Simulation summary

According to GGA-PBEsol, random vacancies on the Si sublattice of TiSi2 (titanium disilicide) [Cmcm, #63] (3.0 defects per 100 lattice sites, i.e. 5% of the Si sublattice) has a typical Ti–Ti nearest-neighbor distance of 3.22 angstrom, a typical dNN(Ti→Si) of 2.55 angstrom and a typical Si–Si nearest-neighbor distance of 2.44 angstrom.